Formula  Symmetry  Method  Result
Ni₂As  Fm3̄m, cubic  HSE06  average DOS within approximately ±0.4 eV of the Fermi level 0.618 states/eV per atom
Hf₂WIrO₈  Cmm2, orthorhombic  PBEsol  formation energy per atom -2.43 eV atom⁻¹